Calculated properties

Sc5Si3 (P63/mcm), Bi substituting for Sc (15-fold site), 1 in 20 by r2SCAN → substitution energy 2.01 eV